We ran DFT-HSE06 on Si on Al's site next to a vacancy of Al in alpha-Al2O3 (R-3c) (in its lowest form at each charge) (remark: not checked against measurements) and found that its relaxation volume for q = -1, E_F at the VBM is 0.0 Å³ and its trace of the relaxation volume tensor for q = -1, E_F at the CBM is -8.3 Å³.
When H2 adsorbed on surface product of MoF6 + N-H* → N-MoF5* + HF on a-Si3N4 with 4.3 NH2 and 4.3 NH sites per square nanometer (supercell area 1.16 nm², p_gas = 10 Pa) is calculated with transition-state theory on rev-vdW-DF2//r²SCAN+rVV10 (remark: not checked against measurements; one patch of a glass that a learned potential made; the precursor's own reaction is doubtful; the slab has a lower form), the log10 of the equilibrium site occupancy (fraction of sites) by the intact molecule at 250 °C, neglecting reactions is -7.4.
When the reaction Ti(N(CH3)2)4* → Ti(CH3NCH2)(N(CH3)2)3* + H* on Si-terminated C54-TiSi2(111) precovered with 8.8 Si per nm² (1.82 nm² cell) is calculated with optB88-vdW//rev-vdW-DF2 (remark: the same calculation in rev-vdW-DF2 missed its lab check on clean surfaces' barriers; the barrier may be far too high, as the path may not begin at the reactant's lowest pose; the search may have missed a lower arrangement of the layer), the transition-state energy relative to the adsorbed reactant is 1.20 eV and the apparent activation energy relative to the gas-phase reactant is -0.60 eV.
We ran RPBE on a single Fe adatom on Co(0001) and found that its adatom–Co bond length (shortest) at the most stable site is 2.32 angstrom, its height h at the preferred adsorption site, above the top atom of the clean surface is 1.79 angstrom, its Bader partial charge at the energetically preferred site is 0.25 e, its adatom spin moment magnitude (Hirshfeld) at the preferred adsorption site is 3.24 μ_B and its hcp-hollow energy minus fcc-hollow energy is -0.080 eV.
We ran ωB97X-D3(BJ) on gaseous B(NH2) (name: amidoboron) and found that its B–N distance is 1.376 angstrom.
We ran r²SCAN+rVV10//rev-vdW-DF2 on the reaction Ru(cymene)(tmm)* → Ru(cyclo[C(C(CH3)2)CHCHC(CH3)CHCH])(tmm)* + H* on Ru(0001) (cymene: p-cymene, tmm: trimethylenemethane) (remark: this method puts whole depositions too far uphill) and found that its reaction energy at infinite separation of the adsorbed species is -3.39 eV.
We ran r²SCAN-D4//ωB97X-D3(BJ) on the reaction ReO3Br(g) + e⁻ → ReO3⁺(g) + Br(g) + 2e⁻ (remark: not checked against measurements) and found that its thermochemical reaction threshold ΔE(0 K) is 14.28 eV.
We ran transition-state theory on optB88-vdW//r²SCAN+rVV10 on trimethylgallium adsorbed on amorphous SiO2 with 4.1 OH per 100 Å² of surface (supercell area 1.45 nm², p_gas = 10 Pa) (remark: not checked against measurements; one patch of a glass that a learned potential made; the slab has a lower form) and found that its log10 of the equilibrium site occupancy (fraction of sites) by the intact molecule at 250 °C, neglecting reactions is -7.4.
When the etch step (*Ge)2(*GeH)GeH + HF(g) → (*Ge)2(*GeH)GeF + H2(g) (HF replacing H) on (2×1)-reconstructed Ge(100) surface with each dimer atom capped by a single H (simulation cell of 1.28 nm²) is calculated with HSE06-D3(BJ)//r²SCAN+rVV10 (remark: its k-points omit Γ, so the gap may be too wide), the theoretical E_gap (thin slab, incl. surface states, before reaction) is 1.74 eV, the pre-reaction highest occupied energy level of the slab with respect to vacuum is -5.12 eV, the lowest unoccupied level of the slab relative to the vacuum level before reaction is -3.38 eV, the theoretical electronic band gap of the thin slab in the transition structure, with surface states included is 1.75 eV, the theoretical thin-slab E_gap incl. surface states after reaction and desorption of any volatile product is 1.75 eV and the highest occupied orbital energy ε_HOMO of the slab relative to E_vac (post-step, any volatile product removed) is -5.41 eV.
When one HCl molecule in a-C:H with 36 at.% H (modeled as C96H54) (limiting constriction of one cell, ring size 17 (all C), centered 1.51 Å from the closest atom of the pristine network, d_min(H–C) = 1.92 Å) is calculated with transition-state theory on r²SCAN+rVV10 (remark: not checked against measurements; the glass is a bond-switching model; may hold only below about 10^4 Pa; for the intact gas, which may also react with the glass; uncertain by an order of magnitude or more; a real film may be far more permeable), the log10 of that cell's dilute-gas permeability in mol/(m s Pa) at 25 °C is -58.2.
When the P21/c monoclinic phase of HfO2 with Gd dopants at 12.5% of cation sites and charge-neutralizing O vacancies at 3.12% of sites (epitaxial constraint: polar phase (001), biaxial strain 0%, orientation of lowest energy for this phase, 1 SQS, Hf28Gd4O62) is calculated with r²SCAN+rVV10, the ρ is 9.841 g/cm^3 and the effective IR-active phonon frequency is 335 cm^-1.
We ran transition-state theory on CCSD(T)//PBE0-D3(BJ) with Lindemann falloff on the gas-phase reaction Al(CH2CHCH2)I2 → AlHI2 + CH2CCH2 (remark: the same calculation in ωB97M-V missed its lab check on main-group rates) and found that its log10(k/s⁻¹) at 300 °C and 100 Pa N2 is -4.5.
We ran DFT-r2SCAN on wurtzite AlN co-doped with In (8.33% of cation sites) and Lu (8.33% of cation sites) (σ = 0, single SQS configuration, Al40In4Lu4N48) (remark: not checked against measurements) and found that its lattice parameter a is 3.193 angstrom and its c-axis lattice parameter is 5.086 angstrom.
When a Zn atom (neighbours O at 1.90, 2.03 and 2.03 Å; H at 1.68 Å; nearest metal In at 2.84 Å; 1.68 Å from the defect) at interstitial H (charge -1; as H on metal; nearest metals Zn at 1.7 Å, In at 2.0 Å, Zn at 2.5 Å, Ga at 3.1 Å and Zn at 3.1 Å) in amorphous In-Ga-Zn oxide (In:Ga:Zn = 1:1:2) is calculated with HSE06 on r²SCAN geometries (remark: such values missed their lab check; a learned potential made the glass; usually not the lowest form at this charge), the C_Q(⁶⁷Zn) is -20.6 MHz and the η (EFG) is 0.26.
We ran r²SCAN+rVV10 on an N dangling bond (backed by two Si and one Al) near the interface of Si3N4 on the polar faces of Al0.25Ga0.75N (1.2 Å into the amorphous Si3N4 from interface 1, the metal face, (0001), of Al0.25Ga0.75N against Si3N4, total charge 0, reaction: N-H + H′2 → N-H′ + HH′) (remark: one path at one site in one model; an end point may not be fully relaxed; more than one step, with one saddle converged; not checked against measurements) and found that its ΔE‡ (forward) is 1.21 eV.
When Mo(NH2)I4* → Mo(NH2)I3* + I* on the Mo/N-terminated β-Mo2N(001) surface is calculated with RPBE//rev-vdW-DF2 (remark: no saddle, as the path falls straight to the products; the top lies below the separated reactants or products), the E_max(proposed path) − E(adsorbed reactant) is -0.21 eV.